Computed values

When CuAlSnS4 (No. 74) is calculated with r2SCAN+rVV10, the elastic shear modulus is 45 GPa and the Young modulus is 116 GPa.
When ordered Ba1.5Sr0.5CaWO6 (1-10) (No. 1) is calculated with r2SCAN, the specific surface energy is 1.18 J/m².
When Cd2Ir2O7 pyrochlore is calculated with r2SCAN+rVV10, the V/N is 11.7 Å^3/atom.
We ran r2SCAN+rVV10 on K2TeI2Cl4 (No. 87) and found that its V/N is 32.9 Å^3/atom.
When Ca5Tl2Bi6 (Pbam) is calculated with r2SCAN+rVV10, the equilibrium crystal shape (ECS) elongation is 1.12, the degree of flatness of the equilibrium particle shape is 1.15, the Wulff area fraction of the main facet family is 35 %, the area-weighted mean surface energy from the Wulff construction is 0.61 J/m², the nanoparticle formation energy (size 5 nm) is -0.543 eV atom⁻¹ and the sphericity Ψ of the equilibrium particle shape is 0.94.
When Y2TlTe (No. 63) is calculated with r2SCANh, the V/N is 28.7 Å^3/atom.
When Sc3OsC4 (No. 71) is calculated with PBEsol, the ρ_calc is 6.87 g cm⁻³, the E_hull (compound itself excluded from the hull) is -17 meV per atom and the Fermi-level density of states is 0.33 per eV per atom.
We ran r2SCAN on SrCu2Al9 (312) (No. 141) and found that its specific surface energy is 0.87 J/m².